Calculated properties

crystal & system & method & remark & result \\
\hline
Ga-on-Al substitution close to the Al₂O₃/Al₀.₂₅Ga₀.₇₅N(0001) heterointerface & 1.2 Å into amorphous Al₂O₃ from interface 2 (N face, (000-1), of Al₀.₂₅Ga₀.₇₅N), site bonded to 1 N + 4 O & HSE & one site in one model & spin-only total magnetic moment of the supercell, charge state 0 0.00 μB; d_min of the Ga atom (bond to O, q = 0) 1.910 Å; intrinsic atomic orbital charge, Ga atom, q = 0 1.08 e \\
regular Si-Si bond plus S near the SiO₂-on-Si(001) interface & in the amorphous SiO₂, 0.2 Å away from interface 2 & HSE & one site in one model & spin-only total magnetic moment of the supercell, charge state +1 1 μB; d_min of the S atom (bond to Si, q = +1) 2.186 Å; intrinsic atomic orbital charge, S atom, q = +1 -0.28 e; Hirshfeld spin moment of the Si atom carrying the most spin, charge state +1 0.51 μB \\
C on O's site with added H near the interface of amorphous SiO2 on β-Ga2O3(-201) & 3.2 Å into the β-Ga2O3 from interface 1 & HSE & one site in one model & spin-only total magnetic moment of the supercell, charge state +3 0.00 μB \\
V_O with added F near the a-Hf₀.₅Zr₀.₅O₂/a-SiO₂ interface & in the amorphous Hf₀.₅Zr₀.₅O₂, 0.3 Å away from interface 1 & HSE & one site in one model; its depth differs with its charge & spin-only total magnetic moment of the supercell, charge state -1 0.00 μB; d_min of the F atom (bond to Zr, q = -1) 2.103 Å; intrinsic atomic orbital charge, F atom, q = -1 -0.48 e \\
interstitial H near the interface of amorphous La2O3 on amorphous HfO2 & 2.6 Å into the amorphous HfO2 from interface 1, bonded to 1 O at charge +1, bonded to 1 Hf + 2 La at charge -1 & HSE & one site in one model; the H stays a proton, with its electrons on the stack's own atoms; a charge may be bound only by the small cell & spin-only total magnetic moment of the supercell, charge state 0 1 μB; d_min of the H atom (bond to O, q = 0) 0.971 Å; intrinsic atomic orbital charge, H atom, q = 0 0.37 e; Hirshfeld spin moment of the Hf atom carrying the most spin, charge state 0 0.29 μB \\
O dangling bond (backed by one Si) with added H near the interface of SiO2 on Si0.5Ge0.5(001) strained to Si & in the amorphous SiO₂, 5.5 Å away from interface 1 & HSE & one site in one model & spin-only total magnetic moment of the supercell, charge state 0 0.00 μB \\
near-interfacial O_i defect in an a-Al₂O₃/a-InGaZn₄O₇ stack & 0.7 Å into the amorphous Al2O3 from interface 1, bonded to 1 Al + 3 Zn at charge +1, bonded to 1 Al + 1 Ga + 1 Zn at charge -2 & HSE & one site in one model & spin-only total magnetic moment of the supercell, charge state -2 0.00 μB; d_min of the O atom (bond to Ga, q = -2) 1.779 Å; intrinsic atomic orbital charge, O atom, q = -2 -0.97 e \\
near-interface V_P, fully strained (pseudomorphic) In₀.₅Ga₀.₅P on GaAs(001) & d_int = 3.5 Å in In₀.₅Ga₀.₅P (interface #1), 1NN shell: 2 Ga, 2 In & HSE & one site in one model & spin-only total magnetic moment of the supercell, charge state -3 0.00 μB; min. Ga-In distance across vacancy (charge state -3) 2.65 Å \\
substitutional silicon defect (Si_C) near the Al₂O₃-on-SiC interface (4H polytype, (0001) plane) & Al₂O₃/4H-SiC(000-1) (C-face), interface 2, depth 0.5 Å in the 4H-SiC, coordinated by 1 O + 3 Si & HSE & one site in one model; involves a charge that breaks a bond of the interface's own & spin-only total magnetic moment of the supercell, charge state -1 1 μB; d_min of the Si atom (bond to O, q = -1) 1.611 Å; intrinsic atomic orbital charge, Si atom, q = -1 0.54 e; Hirshfeld spin moment of the Si atom carrying the most spin, charge state -1 0.25 μB \\
interstitial Y atom in Si-rich hydrogenated amorphous silicon nitride (a-SiN:H) containing 13 at.% H & charge state +1, averaged over the lowest-energy site in each cell & r²SCAN & the glass is a bond-switching model & total magnetisation 0.0 μB \\
Ge dangling bond (backed by two O and one Ge) with B in place of the Ge near the interface of GeO2 on Ge(001) (model 2) & in the amorphous GeO₂, 1.2 Å away from interface 1 & HSE & one site in one model & spin-only total magnetic moment of the supercell, charge state +1 1 μB; d_min of the B atom (bond to O, q = +1) 1.266 Å; intrinsic atomic orbital charge, B atom, q = +1 0.72 e; Hirshfeld spin moment of the Ge atom carrying the most spin, charge state +1 0.44 μB \\
P_Si–H complex near the Si(001)/Si₄O₅N₂ interface & d_int = 1.0 Å (in Si, from interface #1) & HSE & one site in one model & spin-only total magnetic moment of the supercell, charge state +1 1 μB; Hirshfeld spin moment of the P atom carrying the most spin, charge state +1 0.51 μB \\
interstitial O at the interface between SiO₂ and Si₀.₇₅Ge₀.₂₅(001) strained to the Si lattice & on the amorphous SiO₂ side of interface 1 at 1.9 Å, 1 Ge + 2 Si neighbours in the +1 state and 2 Si in the -2 state & HSE & one site in one model & spin-only total magnetic moment of the supercell, charge state 0 0.00 μB; d_min of the O atom (bond to Si, q = 0) 1.614 Å; intrinsic atomic orbital charge, O atom, q = 0 -0.93 e \\
a Si vacancy near the interface of Si2N2O on Si(001) & 2.3 Å into the Si from interface 1, at a site bonded to 4 Si & HSE & one site in one model & spin-only total magnetic moment of the supercell, charge state -2 0.00 μB; nearest Si–Si spacing across the vacancy for q = -2 2.56 Å \\
one Ne atom on free-standing graphene with a trivacancy & at the transition state for passing through & rev-vdW-DF2 on r2SCAN+rVV10 geometries & the spin state depends on the k-mesh & total magnetization 0.96 μB \\
O vacancy with added 2 F near the interface of nitrided SiO2 on the polar faces of 4H-SiC & 0.6 Å into the amorphous SiO₂ from interface 2, the C face, (000-1), of 4H-SiC against nitrided SiO₂ & HSE & one site in one model; its depth differs with its charge & spin-only total magnetic moment of the supercell, charge state 0 0.00 μB \\
near-interfacial O_i defect in an a-Al₂O₃/a-In₃GaZn₂O₈ stack & in a-Al₂O₃, 2.3 Å from interface 1, bonded to 2 O when q = +2 and to 1 Al + 1 In + 1 Zn when q = -2 & HSE & one site in one model; its depth differs with its charge & spin-only total magnetic moment of the supercell, charge state -2 0.00 μB; d_min of the O atom (bond to Al, q = -2) 1.722 Å; intrinsic atomic orbital charge, O atom, q = -2 -1.03 e \\
free-standing single layer of 1T-HfS₂ with one adsorbed cobalt atom & - & HSE & may be a broken-symmetry spin state; such sites, shapes and spins missed their lab check & net magnetic moment from spin at q = -1 0.0 μB \\
an O vacancy with added 2 H near the interface of amorphous Al2O3 on ZnO(11-20) & 0.5 Å into the ZnO from interface 1 & HSE & one site in one model & spin-only total magnetic moment of the supercell, charge state 0 0.00 μB \\
C on O's site with added H near the interface of amorphous Al2O3 on amorphous InGaZnO4 & 0.1 Å into the amorphous InGaZnO4 from interface 2 & HSE & one site in one model; its depth differs with its charge & spin-only total magnetic moment of the supercell, charge state +2 1 μB; Hirshfeld spin moment of the C atom carrying the most spin, charge state +2 0.42 μB \\
one Br atom on free-standing pristine monolayer 1H-MoS2 & at the transition state for passing through & RPBE-D3(0) on r2SCAN+rVV10 geometries & bonds of the sheet break open; new bonds form within the sheet; the top may be in a higher spin state & total magnetization 1 μB \\
an O vacancy near the interface of Al2O3 on Ga-terminated GaAs(001) & 1.3 Å into the amorphous Al2O3 from interface 2, the lower cation-terminated (001) face of GaAs against Al2O3, at a site bonded to 2 Al + 1 Ga & HSE & one site in one model & spin-only total magnetic moment of the supercell, charge state +2 0.00 μB; nearest Al–Al spacing across the vacancy for q = +2 3.28 Å \\
nitrogen dangling bond with three Ga neighbours plus an added F atom, near the interface of an Al₂SiO₅ on GaN(0001) stack & 1.2 Å into the GaN from its (000-1) nitrogen-face interface with Al₂SiO₅ (interface 2) & HSE & one site in one model; the passivant doesn't stay bonded at the defect; the defect moves or rebonds away from this site; its depth differs with its charge & spin-only total magnetic moment of the supercell, charge state -2 0.00 μB; d_min of the F atom (bond to Al, q = -2) 1.726 Å; intrinsic atomic orbital charge, F atom, q = -2 -0.58 e \\
V_O with added N near the a-HfO₂/a-SiO₂ interface & in the amorphous HfO₂, 2.7 Å away from interface 1 & HSE & one site in one model; the defect moves or rebonds away from this site & spin-only total magnetic moment of the supercell, charge state +2 1 μB; d_min of the N atom (bond to O, q = +2) 1.337 Å; intrinsic atomic orbital charge, N atom, q = +2 -0.32 e; Hirshfeld spin moment of the N atom carrying the most spin, charge state +2 0.55 μB \\